Calculated properties

When monolayer WSi2N4 on a HfSiS electrode is calculated with r²SCAN+rVV10 with HSE06 band edges (remark: this method failed a lab check: a barrier's change between two contacts, against spectra), the φBn is 1.82 eV and the φBp is 0.875 eV.
We ran r²SCAN+rVV10 with HSE06 band edges on a film of orthorhombic Ru4Si3(010) on scheelite-type SrZnF4(001) (remark: this method failed a lab check: a barrier's change between two metals on one substrate) and found that its φBn is 1.89 eV and its φBp is 5.77 eV.